amorphous Ga-Zn-O with Ga:Zn = 5:1, O atom (bonded to 2 Ga and 1 Zn; 3.00 Å from the defect) at interstitial H (charge +1; as a hydroxyl; nearest metals Ga at 2.4 Å, Ga at 2.5 Å, Ga at 2.7 Å, Ga at 3.1 Å and Ga at 3.4 Å)
functional: r²SCAN
remark: such values missed their lab check; a learned potential made the glass; includes a lasting rearrangement of the glass
oxygen-17 quadrupolar coupling C_Q: 4.59 MHz
electric field gradient asymmetry parameter: 0.70

a-In–Ga–Zn–O with cation ratio In:Ga:Zn = 2:1:3, O atom (bonded to 1 Ga and 2 Zn; to 2 In and 1 Zn without the defect; 2.71 Å from the defect) at interstitial H (charge -1; as a hydroxyl; nearest metals Zn at 2.3 Å, Zn at 2.4 Å, Zn at 2.5 Å, Zn at 2.6 Å and In at 2.8 Å)
functional: HSE06 on r2SCAN geometries
remark: such values missed their lab check; a learned potential made the glass; metals trap two of the electrons, and in HSE06 such forms are almost never as stable as charge +1; includes a lasting rearrangement of the glass
oxygen-17 quadrupolar coupling C_Q: -3.22 MHz